DFT results

Within PBEsol, a (11-20)-oriented surface of CdAgNaSe2 in P3m1 (film 4.3 angstroms in thickness) is found to have an IP of 4.67 eV.
An atomically thin sheet of ordered WS1.5Te0.5 in P2/m (2-layer-thick film) was studied in PET-OMat-S+D3(BJ) (machine-learned potential), where its cleavage energy equals 0.54 J/m².
Within PBEsol+DMFT, a neutral O vacancy (site 2 of 3) in RhAgP2O8 in C2/m (36-atom cell) is found to have a largest long-lived d-shell local moment in the paramagnetic state of 0.052 μ_B and a largest instantaneous d-electron local moment of 1.097 μ_B.
Within MACE-MPA-0 (machine-learned potential), Al3Ru4Mo in I4/mmm (remark: without LO-TO splitting) is found to have an ω_max(Γ) of 335 1/cm.
Within TM, SnGaAg2Se4 in I-4 is found to have a density of electronic states g(E) within roughly 0.4 eV on either side of the Fermi level of 0.309 states/eV per atom.
Within PBEsol, selenium-site tellurium (site 2 of 3) in Pt2HfS3Se3 in P3m1 (1 out of 12) (remark: doubtful: it includes the strain energy of another functional's geometry) is found to have a ΔE_sub of 0.65 eV.
A (11-20)-cut slab of GaPt2Mg4Ge (≈11-Å-thick layer with the outermost Mg substituted by Ag, indices in the ordered crystal's lattice basis) was studied in WC, where its work function Φ equals 4.62 eV.
Within r2SCAN, Cs3KAc4Cl16 in R-3m is found to have a mixing energy relative to KAcCl4 and CsAcCl4 in the Fd-3m structure of -1.238 meV per atom.
A neutral missing silver atom in Cu3Ag2 in P42/m (supercell size: 30 atoms) was studied in r2SCAN+D3(BJ), where its density of electronic states g(E) within roughly 0.4 eV on either side of the Fermi level equals 0.276 states/eV per atom.
Germanium-site vanadium in MnCaGe2O7 in C2 (1 out of 6) was studied in optB86b-vdW+U, where its net spin magnetization integrated over the cell equals 9.996 μ_B and its maximum site-projected spin moment equals 3.815 μ_B.
Hafnium-site antimony (site 2 of 2) in SnTaHf2S8 in P3m1 (1 out of 8) was studied in MS0 (remark: doubtful: it includes the strain energy of another functional's geometry), where its ΔE_sub equals 4.93 eV.
Within r2SCAN+D3(BJ), arsenic-site silicon in AsOF in Pna21 (1 out of 8) is found to have a net spin magnetization integrated over the cell of 1 μ_B and a maximum site-projected spin moment of 0.139 μ_B.